Calculated properties

According to HSE, Si hopping at the (110) Si/SiO$_2$ boundary (model B, path Si³⁺→O→Si³⁺, across 1: θ(Si-O-Si) = 123°) has a formation energy relative to the atom in crystalline Si of 4.89 eV, an energy change in the hop of -0.168 eV and a migration barrier of 0.501 eV.